Simulation summary

## silanol-terminated alpha-quartz SiO2 (0001) surface (9.7 geminal OH/nm²) after a HCl uptake of 1.4 molecules/nm², 1.44 nm² cell
r²SCAN+rVV10 results
highest occupied energy level of the slab with respect to vacuum: -8.47 eV
lowest unoccupied state of the slab, referenced to the vacuum level: -2.14 eV